DFT results

* α-cristobalite SiO₂ (101) with silanol number αOH = 4.9 nm⁻² (single silanols), C atom (in C6H8Ir; bonded to 2 H and 2 C; one of 2 alike) of the adsorbed product of the step O-H* + Ir(MeCp)(chd) → O-Ir(chd)* + MeCpH (chd = 1,3-cyclohexadiene), surface concentration Γ = 0.61 nm⁻²: r²SCAN ΔSCF on r²SCAN+rVV10 geometries (remark: its lab check passed, but had no case like this; the product may have lower forms) EB(C 1s) (adsorbate-free surface E_vac = 0, calibrated to one experimental line) 290.35 eV